Computed values

one-shot HSE06 on r²SCAN+rVV10 orbitals and geometries predicts that an unsupported 8-cation-layer ZrO2 (110) slab cleaved from the tetragonal P42/nmc phase (indices based on a 3.6 × 3.6 × 5.2 Å unit cell, F substituted for 2 O per 26 Å² on each face, 2 F per O removed) (remark: not checked against measurements; it may have no barrier to the lower form; only metastable; the k-mesh can miss a band edge) has an E_ea relative to the bulk conduction-band edge (mean of both sides) of 3.13 eV.
HSE06 on r²SCAN+rVV10 geometries predicts that a vacuum-separated HfO2 (010) slab containing 5 cation layers and constructed from the monoclinic structure (space group P21/c) (uncovered surfaces) (remark: not checked against measurements; it may have no barrier to the lower form; only metastable; the k-mesh can miss a band edge) has a χ (from bulk CBM, face with higher E_vac) of 3.37 eV and an electron affinity measured from the bulk E_C to the lower of the two surface vacuum levels of 3.27 eV.
r²SCAN+rVV10 predicts that a Pca2_1 Hf0.5Zr0.5O2 (111) slab in vacuum (8 cation layers) (polar axis [001], Hf planes alternating with Zr planes, O → 2 F substitution at a coverage of 4 per 45 Å² on each surface) (remark: not checked against measurements; the k-mesh can miss a band edge) has an EA (bulk band edge, positive polar face) of 3.25 eV and an EA (bulk band edge, negative polar face) of 6.06 eV.
one-shot HSE06 on r²SCAN+rVV10 orbitals and geometries gives a free-standing (101) film of 4 cation layers cut from anatase (I41/amd) TiO2 (2×1 cell, with 5 H2O taken up on each face per 39 Å² cell) (remark: not checked against measurements; some molecules are loosely bound and turn easily; sensitive to the arrangement of H; one-shot gaps come out too wide in this compound; the k-mesh can miss a band edge) an E_ea relative to the bulk conduction-band edge (mean of both sides) of 3.59 eV.